Si(110) covered with hydrogen except at the reacting site, band of the symmetric Ge-H stretch of GeH3 bonded to Si (one mode per cell) at the reacting site after the step GeH4(g) → GeH3* + H* (at two bonded surface atoms (bare Si and bare Si)), cell covering 1.3 square nanometres
functional: r²SCAN+rVV10
remark: not checked against measurements; this method's intensities are noisy on Si and Ge, and weak ones by twofold or more; the product may have lower forms
out-of-plane IR intensity per cell: 43 km/mol

a-SiO2 with 4.1 surface OH sites per nm², band of the torsion of OH bonded to Si (one mode per cell) at the reacting site before the step O-H* + SiMe3(NMe2) → O-SiMe2(NMe2)* + CH4, cell covering 1.5 square nanometres
functional: PBEsol
remark: not checked against measurements; one small patch, and a learned potential made the glass; less sure, as it couples to atoms that were held
out-of-plane IR intensity per cell: 9.4 km/mol